crystal	system	theory	remark	minimum Si–Co bond length [Å]	largest bond length d(Si–Co) [Å]	silicon–silicon bond length [Å]	silicon–titanium bond distance to the adsorbate [Å]
bare CoSi2(111), ending in a Si-Co-Si trilayer	surface Si atom (bonded to 4 Co and Si, and to Ti of the adsorbate; 1.5 Å below the adsorbate-free surface's top heavy atom) beside reacted TiCl4 (split into Cl3Ti (on Co and Si) and Cl (on Co and Si)), coverage 0.91 per nm²	r2SCAN+rVV10	other products may be lower	2.25	2.32	2.55	2.82